Calculated properties

rVV10 predicts that a sheet of NbW2MoS8 (space group Pm) (2 layers) has a vacuum work function of 5.96 eV.